Simulation summary

Compound & Symmetry & System & Method & ρph(77 K) from Ziman's formula (r2SCAN, with any SOC correction) [μΩ cm] \\
\hline
Ti₂SiTe₂ & R3̄m & spin-orbit: if heavy & the Boltzmann equation for a metal (r2SCAN, scaled by Ziman's formula, with PBEsol's spin-orbit correction) & 5.49 \\
TaAlSi & Fdd2 & spin-orbit: if heavy & the Boltzmann equation for a metal (r2SCAN, scaled by Ziman's formula, with PBEsol's spin-orbit correction) & 2.62 \\